First-principles data

| Formula | Case | Functional | Remark | Result |
|---|---|---|---|---|
| substitutional aluminum impurity at the Σ5 (310)[001] symmetric tilt grain boundary in face-centered cubic copper | one Al per 0.20 nm² of grain boundary, 0 K tensile test along the boundary normal without Poisson contraction, 40-site bicrystal, smallest width 3.6 Å, boundary separation 12 Å, strain referenced to the pristine bicrystal length, tensile positive | DFT-PBEsol | not fully relaxed | normal stress σ at a strain of 21.75% 13.4 GPa; normal stress σ at a strain of 22.5% 13.6 GPa; normal stress σ at a strain of 24% 13.9 GPa |
| perfect crystal of hcp Ru | (20-21) planes pulled apart along their normal at 0 K, in-plane lattice constrained, no shear, smallest repeat cell with slip ruled out, positive for tension | RPBE | - | normal stress σ at a strain of 18% 43.2 GPa; normal stress σ at a strain of 19.5% 43.3 GPa; normal stress σ at a strain of 20.25% 43.2 GPa; normal stress σ at a strain of 21% 43.0 GPa; normal stress σ at a strain of 24% 41.6 GPa; normal stress σ at a strain of 27% 39.3 GPa |
| perfect crystal of C11b MoSi2 | (112) planes pulled apart along their normal at 0 K, in-plane lattice constrained, no shear, smallest repeat cell with slip ruled out, positive for tension | DFT-r2SCAN | - | normal stress σ at a strain of 0% 0.0 GPa; normal stress σ at a strain of 3% 13.0 GPa; normal stress σ at a strain of 6% 22.9 GPa; normal stress σ at a strain of 9% 30.2 GPa; normal stress σ at a strain of 12% 34.9 GPa; normal stress σ at a strain of 15% 36.9 GPa |
| W Σ3 (112)[1-10] symmetric tilt grain boundary (bcc) | laterally clamped tension normal to the boundary at 0 K, bicrystal with 20 sites, least width 2.7 Å, boundary spacing 13 Å, 450 eV energy cutoff, clean bicrystal length as gauge length, tension counted positive | RPBE | not fully relaxed | normal stress σ at a strain of 22.5% 28.2 GPa; normal stress σ at a strain of 24% 29.0 GPa |